First-principles data

gas-phase reaction Ni(CO)3(NMe3) → Ni(CO)3 + NMe3 / PBE0-D3(BJ) (remark: this method missed its lab check) / BDE at 298 K 68.7 kJ mol⁻¹ / reaction entropy at 298 K and 1 bar 169 J/(mol K)
the gas-phase reaction RuCpMe(CO)2 → RuCp(CO)2 + Me / PBE0-D3(BJ) (remark: not checked against measurements) / BDE at 298 K 225.6 kJ mol⁻¹ / reaction entropy at 298 K and 1 bar 165 J/(mol K)